| Compound | Space group | Case | Functional | Calculated band gap [eV] | lab value |
|---|---|---|---|---|---|
| beta-Si3N4 | P63/m | (0001) surface, 7.3 Å film | HSE06@PBE | 3.35 | bulk Si3N4 (amorphous): band gap 5.0 eV (stoichiometric) |
| cubic ZrPtGe | F-43m, no. 216 | - | PBEsol | 1.22 | - |
| InAlSb2 | R3m | - | PBE+D3 | 0.20 | - |
| InAuSn8 | C222 | - | LDA | 0.00 | - |